First-principles data

compound & space group & system & theory & remark & density of states within about 0.4 eV of the Fermi energy [states/eV per atom] \\
\hline
CdZnHf & Imma & superlattice with a 1 + 1 repeat & LDA & doubtful: the average over energy may be far from the value at the Fermi level itself, and can even change the other way & 0.929 \\